Computed values

crystal, case, functional, remark, result
amorphous oxide with a metal composition of In:Ga:Zn = 3:1:1, "O atom (bonded to 3 In and 1 Zn; 3.77 Å from the defect) at an O vacancy holding one H (charge +1; as H on metal; the missing O was bonded to 2 In and 2 Zn; nearest metals Zn at 1.9 Å, Zn at 1.9 Å, In at 2.1 Å, In at 2.5 Å and Zn at 3.7 Å)", r2SCAN, such values missed their lab check; a learned potential made the glass, quadrupole coupling C_Q of ¹⁷O -1.65 MHz; field-gradient asymmetry η 0.30
zinc-blende SiGe, "Sb-vacancy pair (Sb_Si–V_Si), an ordered alloy, net spin 2 μB at charge -1 and 1 μB at charge -2", r2SCAN, the same atoms are lower as another defect; the spin is unsure; it has rearranged away from the named sites; this method missed its lab check, transition level above valence band (-1/-2) 0.26 eV; transition level below conduction band (-1/-2) 0.51 eV